Q: What does DFT-LDA give for Tl substituting for Cd (site 3 of 4) in MgCd4ZnTe6 (P3m1) (1 in 12)?
A: The calculated energy of the lowest unoccupied state relative to the highest occupied state is 0.000 eV.

Task: estimate the HSE06 hybrid DFT result for the V_{W}⁰ defect (next to 3 S and 3 Te) in S1 Se1 Te2 W2 (P3m1) (24-atom simulation cell).
Answer: calculated energy of the lowest unoccupied state relative to the highest occupied state 0.035 eV

Task: estimate the rev-vdW-DF2 result for the Cl_{Se} defect (site 1 of 2) in γ-indium(II) selenide (R3m) (1 out of 14).
Answer: calculated energy of the lowest unoccupied state relative to the highest occupied state 0.000 eV

Q: What does AM05+SOC give for Ni substituting for Ge in α-quartz GeO2 (P3121) (16.7% Ni)?
A: The calculated energy of the lowest unoccupied state relative to the highest occupied state is 0.058 eV.

Q: What does DD-RSH-CAM give for K2CdPbO4 (P2/m)?
A: The calculated energy of the lowest unoccupied state relative to the highest occupied state is 3.497 eV.

Q: What does DFT (PBEsol) give for the Ga_{i}⁰ defect in As4 Ga6 P1 Sb1 (Cm) (36-atom simulation cell)?
A: The calculated energy of the lowest unoccupied state relative to the highest occupied state is 0.000 eV.

Q: What does N12 give for the Pb_{Al} defect (site 3 of 5) in Al5 Ga2 Sb7 (R3m) (x_Pb = 20%)?
A: The calculated energy of the lowest unoccupied state relative to the highest occupied state is 0.000 eV.

Task: estimate the HSE06 hybrid DFT result for Rh substituting for W in CaWO4 (I41/a) (25% Rh).
Answer: calculated energy of the lowest unoccupied state relative to the highest occupied state 1.759 eV, net spin magnetization integrated over the cell 1 μB and largest on-site spin moment 0.398 μB

Task: estimate the GW (G0W0@r2SCAN) result for Sb substituting for Si in CaAl2SiO6 (Cc) (1 in 4).
Answer: calculated energy of the lowest unoccupied state relative to the highest occupied state 2.661 eV

Q: What does DFT (PBEsol) give for S substituting for As (next to 4 In) in In7GaP4As4 (Pmm2) (1 in 8)?
A: The calculated energy of the lowest unoccupied state relative to the highest occupied state is 0.000 eV.

Task: estimate the MGGAC result for the Cl_{Se} defect (next to 3 Pt) in Pt3 S4 Se4 Sn1 (P-3m1) (x_Cl = 25%).
Answer: calculated energy of the lowest unoccupied state relative to the highest occupied state 0.000 eV

Task: estimate the B1WC result for the H_{i}⁰ defect in rubidium(I) oxide (R-3m) (24-atom simulation cell).
Answer: calculated energy of the lowest unoccupied state relative to the highest occupied state 0.000 eV

Q: What does r2SCAN+rVV10 give for Cl substituting for O (2-fold site) in NaCdVO4 (Cmcm) (1 in 16)?
A: The calculated energy of the lowest unoccupied state relative to the highest occupied state is 0.977 eV.

Q: What does DFT (PBEsol) give for the Te_{As} defect (site 2 of 2) in As2 Ga3 Sb1 (P31m) (1 out of 12)?
A: The calculated energy of the lowest unoccupied state relative to the highest occupied state is 0.000 eV.

Q: What does HSE06+D3(BJ) give for a neutral Zn-on-Te antisite in ZnSb2Te (R3m) (28-atom cell)?
A: The calculated energy of the lowest unoccupied state relative to the highest occupied state is 0.000 eV.

Task: estimate the PBE0-1/3 result for the V_{Sr}⁰ defect in Ni1 O6 Pt1 Sr3 (R-3c) (44-atom simulation cell) (remark: doubtful: the k-mesh, or the interpolation on it, may be too coarse).
Answer: calculated energy of the lowest unoccupied state relative to the highest occupied state 1.130 eV

Task: estimate the HSE06 hybrid DFT result for As substituting for P in TaP (I41md) (1 in 18).
Answer: calculated energy of the lowest unoccupied state relative to the highest occupied state 0.000 eV

Q: What does DFT (PBEsol) give for a neutral Al vacancy (next to 1 N) in Ga4Al3N3P4 (Cm) (42-atom cell)?
A: The calculated energy of the lowest unoccupied state relative to the highest occupied state is 0.000 eV.

Q: What does r2SCAN meta-GGA give for the P_{Ge} defect (next to 4 Si) in Ge2 Si1 Sn1 (P-4m2) (1 out of 16)?
A: The calculated energy of the lowest unoccupied state relative to the highest occupied state is 0.000 eV.

Q: What does optB88-vdW give for the V_{Sb}⁰ defect in Sb2 Sc6 W1 (P31m) (27-atom simulation cell)?
A: The calculated energy of the lowest unoccupied state relative to the highest occupied state is 0.000 eV.

Task: estimate the DFT-LDA result for the O_{i}⁰ defect in rhombohedral sodium azide (32-atom simulation cell).
Answer: calculated energy of the lowest unoccupied state relative to the highest occupied state 0.720 eV

Q: What does rVV10 give for a neutral La vacancy in La2PbI2 (R-3m) (35-atom cell)?
A: The calculated energy of the lowest unoccupied state relative to the highest occupied state is 0.000 eV.

Task: estimate the B1WC result for a neutral Ni vacancy in Na2NiVF7 (Imma) (44-atom cell) (remark: not the ground state).
Answer: calculated energy of the lowest unoccupied state relative to the highest occupied state 0.493 eV, net spin magnetization integrated over the cell 12 μB and largest on-site spin moment 1.759 μB

Q: What does HSE06 hybrid DFT give for the Cr_{Cu} defect (site 1 of 2) in Cu1 F6 Pt1 (P-1) (1 out of 6) (remark: doubtful: the k-mesh, or the interpolation on it, may be too coarse)?
A: The calculated energy of the lowest unoccupied state relative to the highest occupied state is 0.131 eV.